Q: What does PBEsol give for monoclinic PbGe3SSe3 (space group Cm)?
A: The mean bond length between the Pb site and its 6 nearest neighbours is 2.985 angstrom.

Q: What does r²SCAN+rVV10 give for monoclinic Pb2TeSe6 (space group C2/m)?
A: The mean bond length between the Pb site and its 6 nearest neighbours is 3.081 angstrom.

Task: estimate the r2SCAN result for monoclinic Pb2Sb2Te3S2 (space group Cm).
Answer: mean bond length between the Pb site and its 6 nearest neighbours 3.136 angstrom

Q: What does HSE06 give for monoclinic Ca2Pb3O8 (space group C2/m)?
A: The mean bond length between the Pb site and its 6 nearest neighbours is 2.178 angstrom.

Q: What does r2SCAN give for monoclinic La4PbAsTe2 (space group P2/m)?
A: The mean bond length between the Pb site and its 6 nearest neighbours is 3.199 angstrom.

Q: What does r2SCAN give for monoclinic In8Pb2AsP3 (space group Pm)?
A: The mean bond length between the Pb site and its 6 nearest neighbours is 3.239 angstrom.

Q: What does r2SCAN give for monoclinic Sr2PbH8 (space group C2/m)?
A: The mean bond length between the Pb site and its 6 nearest neighbours is 1.952 angstrom.

Task: estimate the r2SCAN result for monoclinic Li2Sn3PbTe6 (space group C2/m).
Answer: mean bond length between the Pb site and its 6 nearest neighbours 3.164 angstrom

Q: What does r2SCAN give for Sr4PbSnS6 (space group C2/m)?
A: The mean bond length between the Pb site and its 6 nearest neighbours is 3.022 angstrom.

Q: What does PBEsol give for monoclinic CaPbP2O8 (space group C2/c)?
A: The mean bond length between the Pb site and its 6 nearest neighbours is 2.176 angstrom.

Q: What does PBEsol give for MgSn2PbTe4 (space group P2/m)?
A: The mean bond length between the Pb site and its 6 nearest neighbours is 3.163 angstrom.